Calculated properties

Task: estimate the r²SCAN+rVV10 result for the band of the O-H stretch of weakly hydrogen-bonded OH bonded to Si (one mode per cell) at the reacting site after the step O-H* + SiH2I2 → O-SiH2I* + HI on α-cristobalite SiO2(101) slab bearing 4.9 single silanols (≡Si-OH) per square nanometer of surface (1.6 nm² cell) (remark: such values missed their lab check in r2SCAN+rVV10; the product may have lower forms).
Answer: harmonic wavenumber 3694 cm-1 and harmonic wavenumber with D in place of H 2691 cm-1

Q: What does r²SCAN+rVV10 give for the band of the scissor of NH2 bonded to Si (one mode per cell) at the reacting site after the step N-H* + HfCl4 → N-HfCl3* + HCl on β-Si3N4(0001) (NH2: 6.0 nm⁻², NH: 6.0 nm⁻²) (1.5 nm² cell) (remark: such values missed their lab check in r2SCAN+rVV10; the product may have lower forms)?
A: The harmonic wavenumber is 1555 cm-1 and the harmonic wavenumber with D in place of H is 1171 cm-1.

Q: What does rev-vdW-DF2 give for the band of the wag of CH2 bonded to C and three Ru (one mode per cell) at the reacting site before the step Et* → CH2=CH2* + H* (earlier: Et is adsorbed alone) on Ru(0001) with no preadsorbed species (1.0 nm² cell) (remark: such values missed their lab check in r2SCAN+rVV10)?
A: The harmonic wavenumber is 1339 cm-1.